Crystal; Symmetry; Method; Remark; Result
Y3NiGa3Ge2; P-62m; r2SCAN; -; "minimum Ni–Ga interatomic distance 2.60 Å; minimum Ga–Ge interatomic distance 2.76 Å; minimum Y–Ni interatomic distance 2.78 Å"
Au2SnF8; P-1; r2SCAN+rVV10; -; "stiffness matrix element C24 1.8 GPa; stiffness matrix element C25 3.4 GPa; stiffness matrix element C26 0.4 GPa; stiffness matrix element C34 3.2 GPa; stiffness matrix element C35 -1.5 GPa; stiffness matrix element C36 -4.4 GPa"
trigonal AgAu2ScZn2; P-3m1; r2SCAN; -; "Zn-site Vzz 5.96 ×10²¹ V/m²; Zn quadrupolar asymmetry parameter ηQ 0.00; Zn quadrupolar coupling magnitude 17.6 MHz; position of the highest-frequency peak in the zinc NQR spectrum 5.28 MHz"
cubic CuIn2; Fm-3m; r2SCAN; -; formation enthalpy -0.08 eV atom⁻¹
triclinic Ga4In3Zn2; P-1; r2SCAN; -; "avg. Bader charge (Zn) -0.09 e; avg. Bader charge (In) 0.25 e; avg. Bader charge (Ga) -0.14 e"
CrV2Se6; C2/m; r2SCAN+rVV10; metallic, and in good metals electrons carry most of the heat; "B/G 1.90; longitudinal sound velocity 3.39 km/s; transverse acoustic velocity 1.89 km/s; Debye velocity 2.10 km/s; T_Debye 227 K; minimum lattice thermal conductivity κ_min 0.53 W/mK"
monoclinic Cs2K4O5Zn2; C2/m; r2SCAN; -; "O 2p orbital occupancy per atom 5.4; occupied O 2p band centre relative to the VBM -1.22 eV"
rhombohedral Ba2BiBr; R-3m; r2SCAN+rVV10 shifted to the HSE06 gap; -; "n(0) 2.63; high-frequency dielectric constant 6.90; index of refraction at 589 nm 3.03; double refraction at long wavelengths 0.021; birefringence at a wavelength of 589 nm 0.145; threshold energy for direct absorption of 1 per micrometer 1.45 eV"
orthorhombic MoPdPt; Imm2; r2SCAN; -; "stiffness matrix element C44 168 GPa; stiffness matrix element C55 80.5 GPa; stiffness matrix element C66 159 GPa"
monoclinic C11H14BrNO3; P2_1; r2SCAN+rVV10; -; "Br quadrupolar coupling magnitude 543 MHz; position of the highest-frequency peak in the bromine NQR spectrum 272 MHz"
BiMgTeO6; P-31c; r2SCAN; -; "stiffness matrix element C11 249 GPa; stiffness matrix element C12 94.3 GPa; stiffness matrix element C13 95.5 GPa; stiffness matrix element C33 192 GPa; stiffness matrix element C44 94.7 GPa; stiffness matrix element C15 14.6 GPa"
monoclinic N6Sr3UZr2; C2/m; r2SCAN; -; "avg. Bader charge (Sr) 1.35 e; avg. Bader charge (U) 2.28 e; avg. Bader charge (Zr) 2.24 e; avg. Bader charge (N) -1.80 e"
Re4Si7; Cm; r2SCAN; -; "me* (27° from c*) 0.26 m_0; electron effective mass along b 0.57 m_0; me* at 7° from [10−1] 1.1 m_0"
triclinic vanadium dioxyfluoride; P1; r2SCAN shifted to the HSE06 gap; -; "principal refractive index at 589 nm (30° from b) 2.20; principal refractive index at 589 nm (16° from a) 2.27; n(589 nm) at 25° from c 2.56"
monoclinic CuLi3Na2O4; C2/m; r2SCAN; -; "convex hull distance ΔE_hull 43 meV/atom; cohesive energy Ec 3.75 eV atom⁻¹; ρ 2.96 g/cm^3"
hexagonal FeLa3NiS7; P6_3; r2SCAN; -; "stiffness matrix element C11 107 GPa; stiffness matrix element C12 36.1 GPa; stiffness matrix element C13 47.6 GPa; stiffness matrix element C33 52.0 GPa; stiffness matrix element C44 31.9 GPa"
orthorhombic Fe2NiPt5; Pbam; r2SCAN; -; "total DOS at the Fermi energy calculated with SOC 0.57 per eV per atom; E_coh with spin-orbit coupling 5.22 eV atom⁻¹"
hexagonal CrNb3Te6; P6_322; HSE06; -; calculated energy band gap 0.00 eV
monoclinic Br3CaH3S; Cm; r2SCAN+rVV10; -; conduction-band effective mass 1.20 m_0
rhombohedral Au4Zn3; R-3m; r2SCAN; -; mean atomic volume 16.8 Å³/atom
orthorhombic CdCsCuF6; Imma; r2SCAN; -; "F 2p orbital occupancy per atom 5.7; occupied F 2p band centre relative to the VBM -2.28 eV"
tetragonal Pt9VY2; P4/mmm; r2SCAN + spin-orbit coupling; -; "V orbital moment for magnetization along the c axis 0.077 μ_B; V orbital magnetic moment (spin quantization axis along a) 0.040 μ_B"
monoclinic GeSb2Se3Y6; C2/m; r2SCAN+rVV10; -; worst-axis ρ0λ 26.3 ×10⁻¹⁶ Ω m²
tetragonal FeRuSi2Y2; P-4m2; r2SCAN; -; "stiffness matrix element C11 170 GPa; stiffness matrix element C12 84.9 GPa; stiffness matrix element C13 78.6 GPa; stiffness matrix element C33 121 GPa; stiffness matrix element C44 67.5 GPa; stiffness matrix element C66 87.9 GPa"